{"formula": "Ta3Nb2Fe", "sg": "Cmmm", "case": "neutral Ta vacancy (next to 2 Fe, 6 Nb and 6 Ta), 24-atom cell", "xc": "r²SCAN+rVV10", "N(E) within ~0.4 eV of EF [states/eV per atom]": 1.079, "spin polarisation near the Fermi level [%]": 3.50, "net spin magnetic moment per cell [μ_B]": 3.335, "maximum site-projected spin moment [μ_B]": 2.294}
{"formula": "ordered Ga0.75Al0.25N", "sg": "No. 42", "case": "Sn substitutional on Al (Sn_Al), 1 in 4", "xc": "DFT-LDA", "remark": "doubtful: it includes the strain energy of another functional's geometry", "substitutional energy [eV]": 4.65}
{"formula": "Mg3Ru3Ga2B", "sg": "No. 189", "case": "neutral B-on-Ru antisite defect (B_Ru), 27-atom cell, from the pure elements", "xc": "r²SCAN+SOC", "formation energy [eV]": 1.26}
{"formula": "CaSb3", "sg": "No. 12", "case": "neutral interstitial Sb (Sb_i), 32-atom cell", "xc": "PBEsol+D3(BJ)", "N(E) within ~0.4 eV of EF [states/eV per atom]": 0.315}
{"formula": "Mo4S2Se5Te", "sg": "Pm", "case": "neutral Se-on-S antisite (site 2 of 2), 24-atom cell, from the pure elements", "xc": "rVV10", "formation energy [eV]": 0.53}
{"formula": "TiIrAl5", "sg": "P4/mmm", "case": "Ag substituting for Ir, 1 in 4", "xc": "r²SCAN", "a-axis length [Å]": 4.162, "cell parameter along the c axis [Å]": 6.589, "mean dopant–neighbour distance over the 8 closest atoms [Å]": 2.568, "ΔV_atom/V_atom [%]": 0.997}
{"formula": "SnGe7Si4", "sg": "No. 6", "xc": "SOGGA11", "formation energy from the elements [eV atom⁻¹]": 0.04}
{"formula": "SrPdP", "sg": "No. 194", "case": "(11-20) facet, 10.2 Å film", "xc": "r²SCAN+SOC", "workfunction [eV]": 3.60}
{"formula": "Ba2OsHO6", "sg": "No. 8", "xc": "mBEEF", "remark": "not the ground state", "maximum site-projected spin moment [μ_B]": 0.589}
{"formula": "Mg6VFeO8", "sg": "No. 123", "case": "neutral vacancy on the O sublattice (v_O) (next to 2 Fe and 4 Mg), 32-atom cell", "xc": "HSE", "net spin magnetic moment per cell [μ_B]": 13.99, "maximum site-projected spin moment [μ_B]": 3.658}
{"formula": "FeNiAs", "sg": "No. 189", "case": "Co substitutional on Ni (Co_Ni), 1 in 9", "xc": "GGA-PBEsol", "remark": "not the ground state", "substitutional energy [eV]": 0.00}
{"formula": "Sc3Pd2Ni", "sg": "No. 164", "case": "(10-10) facet, 7.9 Å film", "xc": "SevenNet-0 (machine-learned potential)", "γ_surf [J/m2]": 1.12}
{"formula": "c-Si", "case": "Ru on a lattice site (Ru_Si), 1 in 54", "xc": "r²SCAN", "remark": "doubtful", "substitutional energy [eV]": 1.03}
{"formula": "cubic BaMoO3", "case": "Sc substitutional on Mo (Sc_Mo), 1 in 8", "xc": "HSE", "N(E) within ~0.4 eV of EF [states/eV per atom]": 0.232}
{"formula": "perovskite YTiO3", "sg": "Pnma", "case": "S substituting for O (4-fold site), 1 in 24", "xc": "r²SCAN", "a-axis length [Å]": 5.655, "b-axis lattice constant [Å]": 7.825, "cell parameter along the c axis [Å]": 5.372, "mean dopant–neighbour distance over the 4 closest atoms [Å]": 2.444, "ΔV_atom/V_atom [%]": 3.338}
{"formula": "PdIn", "sg": "Pm-3m", "xc": "vdW-DF2", "N(E) within ~0.4 eV of EF [states/eV per atom]": 0.375}
{"formula": "ordered ScTe0.5Se0.5", "sg": "No. 187", "case": "neutral Se-on-Te antisite defect (Se_Te), 48-atom cell", "xc": "DFT-LDA", "N(E) within ~0.4 eV of EF [states/eV per atom]": 0.782}
{"formula": "CrPt6Ni", "sg": "No. 123", "case": "neutral vacancy on the Cr sublattice (V_Cr), 32-atom cell, from the pure elements", "xc": "GGA-PBEsol", "remark": "doubtful: the cell isn't fully relaxed", "formation energy [eV]": 1.67}
{"formula": "CrAg3Se4", "sg": "P-43m", "case": "Cd substituting for Ag, 16.7% Cd", "xc": "GGA-PBEsol", "N(E) within ~0.4 eV of EF [states/eV per atom]": 0.318, "spin polarisation near the Fermi level [%]": 70.14, "net spin magnetic moment per cell [μ_B]": 3.022, "maximum site-projected spin moment [μ_B]": 1.785}
{"formula": "NaTaBr6", "sg": "No. 12", "xc": "r²SCAN", "remark": "doubtful: it includes the strain energy of another functional's geometry", "formation energy from the elements [eV atom⁻¹]": -1.38}
{"formula": "WSn3S4Se4", "sg": "No. 160", "case": "neutral vacancy on the Sn sublattice (V_Sn), 48-atom cell", "xc": "HSE", "N(E) within ~0.4 eV of EF [states/eV per atom]": 0.224}
{"formula": "CdHg4Te5", "sg": "Cm", "case": "Al substituting for Hg (site 2 of 2), 1 in 12", "xc": "GAM", "remark": "doubtful: it includes the strain energy of another functional's geometry", "substitutional energy [eV]": 0.59}
{"formula": "La2Ag3GaAl4", "sg": "No. 115", "case": "neutral vacancy on the La sublattice (V_La), 30-atom cell", "xc": "r²SCAN", "N(E) within ~0.4 eV of EF [states/eV per atom]": 0.457}
{"formula": "Nb2RhAl3", "sg": "No. 194", "case": "neutral vacancy on the Al sublattice (V_Al), 36-atom cell", "xc": "r²SCAN+D3(BJ)-ATM", "N(E) within ~0.4 eV of EF [states/eV per atom]": 0.623}